First-principles data

Formula & Case & Theory & Remark & Heat of reaction at 298 K (ΔH) [eV] \\
\hline
the reaction MoCl4(g) + 4 BH3(g) → Mo(s) + 4 BH2Cl(g) + 2 H2(g) & - & ωB97M(2) with measured sublimation enthalpies & the same calculation in ωB97M-V missed its lab check & -3.90 \\
the reaction Ni(tmeda)Cl2(g) + 4 SiH3Cl(g) → NiSi(s) + tmeda(g) + 3 SiCl2(g) + 6 H2(g) & tmeda: tetramethylethylenediamine & ωB97M(2) with measured sublimation enthalpies and rev-vdW-DF2's formation energy of the solid & the same calculation in ωB97M-V missed its lab check & 3.13 \\
reaction Ru(MeCp)2(g) + 12 HCOOH(g) → Ru(s) + 24 CO(g) + 19 H2(g) & - & ωB97M(2) with measured sublimation enthalpies & the same calculation in ωB97M-V missed its lab check & 18.77 \\
reaction 1/2 [RhCl(PF3)2]2(g) + 4/3 AlH3(N(CH3)3)(g) → RhAl(s) + 1/3 AlCl3(g) + 4/3 N(CH3)3(g) + 2 PF3(g) + 2 H2(g) & - & ωB97M-V with measured sublimation enthalpies and rev-vdW-DF2's formation energy of the solid & this method missed its lab check & -2.38 \\
reaction 7/3 Al(CH3)3(g) + TiF4(g) → TiAl(s) + 4/3 AlF3(g) + 7/2 C2H6(g) & - & CCSD(T) with measured sublimation enthalpies and rev-vdW-DF2's formation energy of the solid & - & -2.74 \\
reaction Ir(MeCp)(chd)(g) → Ir(s) + chd(g) + 17/18 cyclo[C(CH2)CHCHCHCH](g) + 1/3 CH4(g) & chd: 1,3-cyclohexadiene & ωB97M-V with measured sublimation enthalpies & this method missed its lab check & 0.72 \\
reaction Ru(tmm)(CO)3(g) + SiH4(g) → RuSi(s) + 2 C2H4(g) + 3 CO(g) + H2(g) & tmm: trimethylenemethane & CCSD(T) with measured sublimation enthalpies and rev-vdW-DF2's formation energy of the solid & - & 0.20 \\
reaction Pt(CH3)2(cod)(g) + SiH3CH3(g) → PtSi(s) + 11/2 C2H2(g) + 13/2 H2(g) & cod: 1,5-cyclooctadiene & ωB97M-V with measured sublimation enthalpies and rev-vdW-DF2's formation energy of the solid & this method missed its lab check & 11.09 \\
reaction TiCl4(g) + 2 SiCl4(g) + 6 H2(g) → TiSi2(s) + 12 HCl(g) & - & ωB97M(2) with measured sublimation enthalpies and rev-vdW-DF2's formation energy of the solid & the same calculation in ωB97M-V missed its lab check & 8.31 \\
conversion of MoI$_4$(g) + 9 SiH$_2$Cl$_2$(g) into MoSi$_2$(s) + SiI$_4$(g) + 6 SiHCl$_3$(g) + 6 H$_2$(g) & - & ωB97M-V with measured sublimation enthalpies and rev-vdW-DF2's formation energy of the solid & this method missed its lab check & -4.81 \\
reaction Ru(tmm)(CO)3(g) + AlCl3(g) + 1/2 H2(g) → RuAl(s) + 2 C2H2(g) + 3 CO(g) + 3 HCl(g) & tmm: trimethylenemethane & ωB97M(2) with measured sublimation enthalpies and rev-vdW-DF2's formation energy of the solid & the same calculation in ωB97M-V missed its lab check & 7.75 \\
the reaction NiCl2(g) → Ni(s) + Cl2(g) & - & ωB97M(2) with measured sublimation enthalpies & the same calculation in ωB97M-V missed its lab check & 0.96 \\
reaction Rh(C2H4)2Cp(g) + 49/2 H2O2(g) → Rh(s) + 9 CO2(g) + 31 H2O(g) & - & ωB97M-V with measured sublimation enthalpies & this method missed its lab check & -81.51 \\
reaction 1/3 [CuI]3(g) → Cu(s) + 1/2 I2(g) & - & ωB97M(2) with measured sublimation enthalpies & the same calculation in ωB97M-V missed its lab check & 0.63 \\
reaction 2 Ru(C6H6)(chd)(g) + 3 SiH2I2(g) → Ru2Si3(s) + 4 C6H6(g) + 5 H2(g) + 3 I2(g) & chd: 1,3-cyclohexadiene & CCSD(T) with measured sublimation enthalpies and rev-vdW-DF2's formation energy of the solid & - & -1.04 \\
reaction 6 Al(C2H5)3(g) + 1/2 [ScCl3]2(g) → Al3Sc(s) + 3 Al(C2H5)2Cl(g) + 12 C2H4(g) + 6 H2(g) & - & ωB97M(2) with measured sublimation enthalpies and rev-vdW-DF2's formation energy of the solid & the same calculation in ωB97M-V missed its lab check & 9.62 \\